Simulation summary

| Formula | Symmetry | Functional | Spectral reflectance R(λ) at 450 nm [%] | Spectral reflectance R(λ) at 550 nm [%] | Spectral reflectance R(λ) at 633 nm [%] | Spectral reflectance R(λ) at 650 nm [%] |
|---|---|---|---|---|---|---|
| Au<sub>2</sub>Sb<sub>3</sub> | R-3m, rhombohedral | DFT (r2SCAN) | 86 | 86 | 83 | 82 |